Simulation summary

bare W(110), surface W atom (bonded to 10 W, and to 2 C and Ru of the adsorbate; level with the adsorbate-free surface's top heavy atom) beside the adsorbed product of the step Ru(dmbd)(CO)3 → Ru(dmbd)(CO)2* + CO* (dmbd = 2,3-dimethylbutadiene), coverage 0.88 per nm² | RPBE ΔSCF on r2SCAN+rVV10 geometries (remark: its lab check passed, but had no case like this; the product may have lower forms) | W 4f7/2 BE (vs. E$_F$, one-point calibration to experiment) 31.23 eV | W 4f7/2 BE shift from the substrate signal -0.16 eV